First-principles data

BaCaSn (space group Pnma), (010)-oriented surface, 10.5-Å-thick slab / r2SCAN+SOC / computed band gap: 0.6 eV
ZrAgZn₂ (space group P4/mmm), point defect Na_Zr, site fraction 1/8 / r2SCAN meta-GGA / lattice constant a: 3.160 Å / lattice constant c: 6.792 Å / mean distance from the doped site to its 14 nearest neighbours: 3.057 Å / change in volume per atom: 0.387 %
Zr₅Mo (space group P4/mmm), (101)-oriented surface, 6.4-Å-thick slab / r2SCAN+SOC / work function: 3.4 eV
BaSrMn₂F₁₂ (space group R-3m) / r2SCAN meta-GGA / elastic constant C44: 23.87 GPa / highest zone-centre vibration of the computed cell: 626.1 cm⁻¹ / largest spin moment on one atom: 2.564 μB / orbital moment of the most magnetic element: -0.017 μB / energy of mixing from SrMnF6 and BaMnF6 in the R-3m structure: 0.628 meV/atom / Poisson's ratio (Hill average): 0.305
Mo2SSe2Te (space group Cm), sheet, 1 layer / rVV10 (remark: doubtful) / hole mass (harmonic mean over directions): 0.789 m_e
Ti₂Cu₃NiAl₂ (space group Pn-3m) / r2SCAN meta-GGA / reflectance at 589 nm: 38.55 % / refractive index at 589 nm: 2.862 / extinction coefficient at 589 nm: 1.927 / refractive index at 193 nm: 1.466 / extinction coefficient at 193 nm: 2.512
Bi2Sb2S3Te3, Cd substituting for Bi in a sheet, 1 in 4 / HSE06 hybrid DFT (remark: doubtful) / net spin moment of the cell: 1 μB
hexagonal YSi₂, point defect Gd_Y, site fraction 1/8 / HSE06 hybrid DFT (remark: doubtful: it includes the strain energy of another functional's geometry) / substitution energy: 0.1 eV